Simulation summary

RuWO₅ (Amm2, #38) / DFT-PBEsol / density of states within about 0.4 eV of the Fermi level: 0.260 states/eV per atom
Ti₃CN₂ (P2₁/m, #11), neutral point defect v_Ti (next to 2 C and 4 N), 24-atom cell / revTPSS / density of states within about 0.4 eV of the Fermi level: 0.236 states/eV per atom
Ru₃Cu₃Al₂ (R3̄m, #166), neutral point defect Ru_Al, 32-atom cell / DFT (LDA) / density of states within about 0.4 eV of the Fermi level: 0.737 states/eV per atom
CoAgAs₄ (R3̄m, #166) / PBE+SOC / density of states within about 0.4 eV of the Fermi level: 0.477 states/eV per atom
ReMoW2S8, sheet / r2SCAN+SOC / density of states within about 0.4 eV of the Fermi level: 0.242 states/eV per atom
ZrTi₂N₃ (P3̄m1, #164), neutral point defect Hᵢ, 24-atom cell / DFT-PBE / density of states within about 0.4 eV of the Fermi level: 0.378 states/eV per atom
Cu₃Se₂ (Cm, #8), point defect Te_Se, 1 in 12 / DFT-PBE (remark: doubtful) / density of states within about 0.4 eV of the Fermi level: 0.569 states/eV per atom
Sc₆VTe₂ (P6̄2m, #189) / DFT (LDA) / density of states within about 0.4 eV of the Fermi level: 0.829 states/eV per atom
Zr2In3Al3 (P-4m2), neutral In-on-Al antisite (next to 4 Al, 4 In and 4 Zr), 32-atom cell / DFT-PBE / density of states within about 0.4 eV of the Fermi level: 0.485 states/eV per atom
TiVO₄ (P4̄2₁m, #113) / DFT-PBEsol / density of states within about 0.4 eV of the Fermi level: 0.393 states/eV per atom / spin polarisation near the Fermi level: 80.89 % / shear modulus (Hill average): 102.9 GPa / Young's modulus (Hill average): 269.4 GPa / elastic constant C11: 296.7 GPa / elastic constant C12: 213.0 GPa
PbSnSSe (P3m1), P substituting for Se, 1 in 9 / rev-vdW-DF2 / density of states within about 0.4 eV of the Fermi level: 0.130 states/eV per atom
Au2PbP2 (Cmcm) / SCAN / density of states within about 0.4 eV of the Fermi level: 0.299 states/eV per atom
LiHg₃ (P6₃/mmc, #194), neutral point defect v_Hg, 24-atom cell / DFT-PBEsol (remark: doubtful) / density of states within about 0.4 eV of the Fermi level: 0.289 states/eV per atom
Ta₂F (Fmmm, #69), neutral point defect v_Ta, 36-atom cell / r2SCAN+rVV10 / density of states within about 0.4 eV of the Fermi level: 0.576 states/eV per atom
Ga3Al3N5P (P3m1), Pb substituting for Al (site 2 of 3), 1 in 9 / PBEsol+D3(BJ) / density of states within about 0.4 eV of the Fermi level: 0.091 states/eV per atom
Sr₂TiNbO₆ (I4/m, #87), point defect Na_Sr, 1 in 6 / DFT-PBEsol / density of states within about 0.4 eV of the Fermi level: 0.176 states/eV per atom
W₃MoTe₈ (Pm, #6) / optB86b-vdW / density of states within about 0.4 eV of the Fermi level: 0.314 states/eV per atom
HfTaCr₄N₆ (P3m1, #156), point defect Ru_Cr (site 2 of 4), 25% Ru / DFT (LDA) (remark: not the ground state) / density of states within about 0.4 eV of the Fermi level: 0.793 states/eV per atom / spin polarisation near the Fermi level: 9.37 % / net spin moment of the cell: 1.639 μB / largest spin moment on one atom: 1.688 μB
Hf3Zr (Pmm2), neutral Hf vacancy (site 3 of 3), 32-atom cell / DFT-PBE / density of states within about 0.4 eV of the Fermi level: 0.892 states/eV per atom
Hf₂Ti₂NbC₃N₂ (Imm2, #44) / DFT-PBEsol / density of states within about 0.4 eV of the Fermi level: 0.306 states/eV per atom / energy of mixing from Hf2Ti2NbN5 and Hf2Ti2NbC5 in the Imm2 structure: -41.46 meV/atom
RuNiSi₄ (P4/mmm, #123), point defect Ir_Ru, 1 in 4 / DFT-PBE / density of states within about 0.4 eV of the Fermi level: 0.313 states/eV per atom
IrRhCu₆ (P6̄m2, #187) / DFT-PBE / density of states within about 0.4 eV of the Fermi level: 0.821 states/eV per atom
NbWSe3Te (P3m1) / RPBE (remark: doubtful) / density of states within about 0.4 eV of the Fermi level: 0.467 states/eV per atom
HfN (P6₃/mmc, #194), neutral point defect Oᵢ, under -3% of biaxial strain in the (0001) plane, 36-atom cell / DFT-PBE / density of states within about 0.4 eV of the Fermi level: 0.260 states/eV per atom